First-principles data

Task: estimate the HSE06 with spin–orbit coupling result for As substituting for Si on the film side of the interface between Si and amorphous Ti0.50Si0.50 (sample 11, site 7, coordinated by 5 Ti and 3 Si).
Answer: segregation energy from the bulk -0.586 eV and shift of the electron barrier -0.00994 eV

Task: estimate the PET-MAD (a learned potential) result for a Σ19(116) grain boundary in Cu with S for its roomy atom and S for its tight atom.
Answer: segregation energy per defect 0.177 eV and excess volume 1.05 Å